First-principles data

At the r²SCAN+rVV10 level, SiMe3(NHSiMe3) adsorbed on amorphous SiO2 with 2.1 OSiMe3 and 2.1 OH per nm² (adsorbed without dissociation, 0.69/nm²) (remark: one small patch, and a learned potential made the glass; the surface is metastable, as it has a lower form) shows a deformation energy of the surface of 0.13 eV, a deformation energy of the adsorbate of 0.04 eV, an interaction energy of the deformed adsorbate and surface of -0.93 eV and a nonlocal dispersion term of the adsorption energy of -0.62 eV.